Calculated properties

## the reaction MoCl5* → MoCl4* + Cl* on Mo(110) precovered with 10.7 Si per nm², 1.12 nm² cell
harmonic transition-state theory on RPBE//rev-vdW-DF2 results
remark: no saddle, as the path falls straight to the products; may be too fast, as any rise to the separated fragments isn't counted
log10 of the probability of reaction per surface impingement from the gas at 300 °C: 0.0

## the reaction Ru(cymene)(chd)* → Ru(cyclo[C(C(CH3)2)CHCHC(CH3)CHCH])(chd)* + H* on Ru(0001) precovered with 3.8 NH per nm², 1.59 nm² cell, chd: 1,3-cyclohexadiene, cymene: p-cymene
harmonic transition-state theory on optB88-vdW//rev-vdW-DF2 results
remark: the same calculation in rev-vdW-DF2 missed its lab check on clean surfaces' barriers; the barrier may be too high, as the path starts above the reactants' lowest state; any barrier to entering the layer is left out; may be too fast, as any rise to the separated fragments isn't counted
log10 of the reactive sticking coefficient at 300 °C, neglecting site blocking by the layer: -0.4

## reaction Rh(EtCp)(chd)* → Rh(cyclo[C(CHCH3)CHCHCHCH])(chd)* + H* on Rh(111) precovered with 10.2 H per nm², 1.57 nm² cell, chd: 1,3-cyclohexadiene
harmonic transition-state theory on optB88-vdW//rev-vdW-DF2 results
remark: the same calculation in rev-vdW-DF2 missed its lab check on clean surfaces' barriers; any barrier to entering the layer is left out; may be too fast, as any rise to the separated fragments isn't counted
log10 of the reactive sticking coefficient at 300 °C, neglecting site blocking by the layer: 0.0

## reaction Ir(EtCp)(cod)* → Ir(cod)* + (EtCp)* on Ir(111) precovered with 3.7 NH per nm², 1.61 nm² cell, cod: 1,5-cyclooctadiene
harmonic transition-state theory on RPBE//rev-vdW-DF2 results
remark: the search may have missed a lower arrangement of the layer; any barrier to entering the layer is left out; the saddle is mainly another motion than the bond's breaking; may be too fast, as any rise to the separated fragments isn't counted
log10 of the reactive sticking coefficient at 300 °C, neglecting site blocking by the layer: -25.4

## MoOCl4(a) → MoCl4(a) + O(a) on Si-terminated t-MoSi2(112) predosed to a coverage of 19.4 Mo atoms/nm², 1.24 nm² cell
harmonic transition-state theory on RPBE//rev-vdW-DF2 results
remark: the barrier may be far too high, as the path may not begin at the reactant's lowest pose; the surface itself rearranges; the layer rearranges into a lower form than its reference; only an estimate, as no saddle converged; may be too fast, as any rise to the separated fragments isn't counted
log10 of the probability of reaction per surface impingement from the gas at 300 °C: 0.0

## reaction HI* → H* + I* on Al-terminated θ-CuAl2(001) precovered with 13.7 O per nm², 1.46 nm² cell
harmonic transition-state theory on optB88-vdW//rev-vdW-DF2 results
remark: the same calculation in rev-vdW-DF2 missed its lab check on clean surfaces' barriers; the layer has a lower arrangement that the search missed; the barrier may be far too high, as the path may not begin at the reactant's lowest pose; the saddle has no imaginary mode on a rigid slab; the surface itself rearranges; counts from the reactant's rearranged layer; the top may be too high, as its layer is in a higher form than the reactant's; may include a further rebuilding of the surface; the saddle is mainly another motion than the bond's breaking
log10 of the reactive sticking coefficient at 300 °C, neglecting site blocking by the layer: -13.6

## reaction Ni(iPr-dad)2* → Ni(CH3CH(CH3)NCHCHNC(CH3)CH3)(iPr-dad)* + H* on Al/Ni-terminated NiAl(110) precovered with 12.2 Al per nm², 1.64 nm² cell, iPr-dad: 1,4-diisopropyl-1,4-diazabutadiene
harmonic transition-state theory on RPBE//rev-vdW-DF2 results
remark: may be too fast, as any rise to the separated fragments isn't counted
log10 of the probability of reaction per surface impingement from the gas at 300 °C: -16.7

## reaction Ni(CO)4* → Ni(CO)3* + CO* on Ni/Si-terminated NiSi(111) precovered with 2.6 H per nm², 1.16 nm² cell
harmonic transition-state theory on r2SCAN+rVV10//rev-vdW-DF2 results
remark: the same calculation in rev-vdW-DF2 missed its lab check on clean surfaces' barriers; only an estimate, as no saddle converged; may be too fast, as any rise to the separated fragments isn't counted
log10 of the reactive sticking coefficient at 300 °C, neglecting site blocking by the layer: 0.0

## step Al(Me-amd)I2_ads → Al(Me-amd)I_ads + I_ads over Al/Co-terminated CoAl(110), Me-amd: N,N'-dimethylacetamidinate
harmonic transition-state theory on RPBE//rev-vdW-DF2 results
log10 of the probability of reaction per surface impingement from the gas at 300 °C: 0.0